Calculated properties

We ran r2SCAN ΔSCF on r2SCAN+rVV10 geometries on a C atom (in C7H9O3Ru; bonded to H, 2 C and Ru; one of 2 alike) of the adsorbed product of the step O-Ru(EtCp)* + O3 → O-Ru(EtCpO3)* (earlier: Ru(EtCp)(dmpd) binds at O-H and loses dmpd as Hdmpd; dmpd = 2,4-dimethylpentadienyl) on (101) surface of α-cristobalite SiO$_{2}$ with a single-silanol density of 4.9 nm⁻² (adsorbed at an areal density of 0.61/nm²) (remark: not checked against measurements; the product may have lower forms) and found that its core-level C 1s binding-energy shift (relative to C bonded to H, 2 C and Ru in gaseous Ru(EtCp)(dmpd), C-C 1.43 Å, C-Ru 2.22 Å) is 0.39 eV, its initial-state part of the C 1s shift (relative to C bonded to H, 2 C and Ru in gaseous Ru(EtCp)(dmpd), C-C 1.43 Å, C-Ru 2.22 Å) is 0.86 eV and its final-state (screening) part of the C 1s shift (relative to C bonded to H, 2 C and Ru in gaseous Ru(EtCp)(dmpd), C-C 1.43 Å, C-Ru 2.22 Å) is -0.47 eV.